Computed values

- YRhO3 (Cmcm, orthorhombic): r2SCAN density 7.14 g/cm³, energy above competing phases 30 meV/atom, cohesive energy 6.03 eV/atom
- TlAgZn14S16 (P-4m2, tetragonal): r2SCANh density 4.46 g/cm³
- BeAl7Ta16O48 (Cmmm, orthorhombic): r2SCAN density 8.36 g/cm³, energy above competing phases 51 meV/atom, cohesive energy 7.11 eV/atom
- Mg2Sn7As2Te8 (R-3m): r2SCAN density 5.71 g/cm³, energy above competing phases 114 meV/atom, cohesive energy 2.92 eV/atom, states at Fermi level 0.58 per eV per atom
- Pd2Cu10AuZn3Sb2 (I4/mmm, tetragonal): r2SCAN density 9.80 g/cm³, energy above competing phases 58 meV/atom, cohesive energy 3.44 eV/atom, states at Fermi level 0.31 per eV per atom
- TbPt3H (R3m): r2SCAN density 16.94 g/cm³, energy above competing phases 2 meV/atom, states at Fermi level 0.03 per eV per atom
- Ca3Mg2Cu2As4 (P-3m1, trigonal): r2SCAN density 4.23 g/cm³, energy above competing phases 10 meV/atom, cohesive energy 3.65 eV/atom
- SiS2 (C2, monoclinic): r2SCAN density 1.58 g/cm³, cohesive energy 4.24 eV/atom [measured: SiS2 (Ibam): cohesive energy 4.21 eV per atom (heats of formation); SiS2 (orthorhombic, Ibam): density 2.02 g/cm³]
- stibnite Sb2S3 (Pnma): r2SCAN+rVV10 density 4.56 g/cm³, energy above competing phases -68 meV/atom, cohesive energy 3.28 eV/atom [measured: density 4.6 g/cm³ (293 K), cohesive energy 3.12 eV per atom (heats of formation)]
- RbInO2 (C2/c, monoclinic): r2SCAN density 3.30 g/cm³, energy above competing phases 193 meV/atom, cohesive energy 3.74 eV/atom
- TiNb6Se13 (Pm, monoclinic): r2SCAN+rVV10 density 5.08 g/cm³, energy above competing phases 48 meV/atom, cohesive energy 5.06 eV/atom, states at Fermi level 0.30 per eV per atom
- Ti2Pb2N (P-3m1, trigonal): r2SCAN density 8.87 g/cm³, cohesive energy 4.73 eV/atom, states at Fermi level 0.484 per eV per atom